Computed values

PBEsol gives FeCrSi(110) (space group No. 216) (16.8 Å thick film) a workfunction of 4.7 eV.